Computed values

| formula | system | theory | remark | quadrupole coupling C_Q of ¹¹⁵In [MHz] |
|---|---|---|---|---|
| amorphous InGaZnO4 of low density (5.24 g/cm³) | In atom (bonded to 4 O and 1 H; to 5 O without the defect; 1.86 Å from the defect) at an O vacancy holding one H (charge +1; as H on metal; the missing O was bonded to 1 In and 2 Zn; nearest metals In at 1.9 Å, Zn at 2.2 Å, Zn at 2.3 Å, Zn at 3.3 Å and In at 4.1 Å) | LAK on r2SCAN geometries | such values missed their lab check, which had only other elements; a learned potential made the glass; includes a lasting rearrangement of the glass; the sign means little, as η is near 1 | -108 |